When the (100) surface plane of tetragonal Al4GaN2P3 (#119) (3.6 Å thin film) is calculated with HISS (remark: doubtful: it includes the strain energy of another functional's geometry), the surface formation energy is 0.76 J/m2. When the (100) surface plane of tetragonal Al4InSb5 (#119) (6.6 Å thin film) is calculated with PBEsol, the surface formation energy is 0.62 J/m2. We ran BLYP on the (100) surface plane of tetragonal Cu2Ag2Co3 (#107) (5.3 Å thin film) (remark: doubtful: it includes the strain energy of another functional's geometry) and found that its surface formation energy is 1.03 J/m2. When the (010) surface plane of monoclinic Ni3Pt (#12) (7.8 Å thin film) is calculated with HSE06 (remark: doubtful: it includes the strain energy of another functional's geometry), the surface formation energy is 1.88 J/m2. When the (100) surface plane of tetragonal Hf3Si2 (#127) (7.0 Å thin film) is calculated with BEEF-vdW (remark: doubtful: it includes the strain energy of another functional's geometry), the surface formation energy is 2.49 J/m2. When the (100) surface of SrCuTaS4 (P21/m) (11.1 Å film) is calculated with HSE06, the surface formation energy is 1.13 J/m2. We ran PBEsol+SOC on the (110) surface plane of cubic AlNiCoNb (#216) (4.2 Å thin film) (remark: doubtful: it includes the strain energy of another functional's geometry) and found that its surface formation energy is 2.18 J/m2. We ran HSE12s on the (010) surface plane of monoclinic Zn6AuPt2 (#12) (7.6 Å thin film) (remark: doubtful: it includes the strain energy of another functional's geometry) and found that its surface formation energy is 1.24 J/m2. We ran rMS-RPBEl on the (010) surface plane of monoclinic AuCoHf2 (#11) (8.3 Å thin film) (remark: doubtful: it includes the strain energy of another functional's geometry) and found that its surface formation energy is 1.97 J/m2. We ran r2SCAN on the (010) surface plane of monoclinic CuAl2 (#11) (5.6 Å thin film) and found that its surface formation energy is 1.08 J/m2. When the (10-10) surface plane of rhombohedral CsIBr2 (#166) (11.1 Å thin film) is calculated with PBEsol, the surface formation energy is 0.10 J/m2. We ran r2SCAN+rVV10 on the (10-10) surface plane of hexagonal Pt2Fe (#189) (12.7 Å thin film) (remark: doubtful: it includes the strain energy of another functional's geometry) and found that its surface formation energy is 2.27 J/m2. When the (100) surface of SrGaN (P4/nmm) (7.5 Å film) is calculated with MACE-MPA-0 (machine-learned potential), the surface formation energy is 0.69 J/m2. We ran r2SCAN on the (100) surface of VRu4Ge3 (I4/mmm) (10.6 Å film) and found that its surface formation energy is 1.38 J/m2. We ran r2SCAN on the (11-20) surface of Ru2IrCo (P-6m2) (6.7 Å film) and found that its surface formation energy is 2.96 J/m2. We ran LDA on the (110) surface plane of tetragonal SnCdSb2 (#122) (9.2 Å thin film) (remark: doubtful: it includes the strain energy of another functional's geometry) and found that its surface formation energy is 0.59 J/m2. We ran r2SCAN on the (101) surface of RhPt4Al5 (P4/m) (5.6 Å film) and found that its surface formation energy is 1.58 J/m2. We ran HSE06 on the (001) surface plane of monoclinic RuYO4 (#14) (10.8 Å thin film) (remark: doubtful: it includes the strain energy of another functional's geometry) and found that its surface formation energy is 1.06 J/m2. When the (10-10) surface plane of trigonal VMoC2 (#164) (12.4 Å thin film) is calculated with PET-OMat-S (machine-learned potential), the surface formation energy is 2.00 J/m2. When the (101) surface plane of tetragonal Sn2Pd4Ca (#140) (11.6 Å thin film) is calculated with LDA (remark: doubtful: it includes the strain energy of another functional's geometry), the surface formation energy is 1.44 J/m2. We ran BLYP on the (101) surface of Rb2PdI6 (I4/m) (6.3 Å film) (remark: doubtful: it includes the strain energy of another functional's geometry) and found that its surface formation energy is 0.01 J/m2. We ran HSE06 on the (11-20) surface plane of rhombohedral CoY2MgO6 (#148) (5.4 Å thin film) (remark: doubtful: it includes the strain energy of another functional's geometry) and found that its surface formation energy is 1.07 J/m2. When the (010) surface of Al3P2Sb (Imm2) (12.1 Å film) is calculated with optB86b-vdW (remark: doubtful: it includes the strain energy of another functional's geometry), the surface formation energy is 1.08 J/m2. When the (010) surface plane of monoclinic CaAs2 (#11) (9.4 Å thin film) is calculated with r2SCAN, the surface formation energy is 0.72 J/m2. When the (101) surface of SrCu4Sn2 (I4/mcm) (11.2 Å film) is calculated with PBEsol, the surface formation energy is 1.03 J/m2. When the (100) surface plane of CrB-type TaB (6.5 Å thin film) is calculated with r2SCAN, the surface formation energy is 4.32 J/m2. We ran WC on the (101) surface plane of ThCr2Si2-type Rh2BaAs2 (7.7 Å thin film) (remark: doubtful: it includes the strain energy of another functional's geometry) and found that its surface formation energy is 1.01 J/m2. We ran HSE06 on the (100) surface plane of orthorhombic Zn2Cd3Se2Te3 (#44) (6.5 Å thin film) and found that its surface formation energy is 0.27 J/m2. When the (001) surface plane of cubic Zn2Ta3N (#213) (3.5 Å thin film) is calculated with r2SCAN+rVV10, the surface formation energy is 3.13 J/m2. We ran HISS on the (100) surface plane of monoclinic TiZr5C6 (#12) (13.8 Å thin film) (remark: doubtful: it includes the strain energy of another functional's geometry) and found that its surface formation energy is 1.68 J/m2. When the (100) surface of UBN (Cmcm) (5.3 Å film) is calculated with PBEsol, the surface formation energy is 2.83 J/m2. When the (001) surface plane of tetragonal RuCs4O4 (#87) (8.8 Å thin film) is calculated with BEEF-vdW (remark: not the ground state; doubtful: it includes the strain energy of another functional's geometry), the surface formation energy is 0.26 J/m2.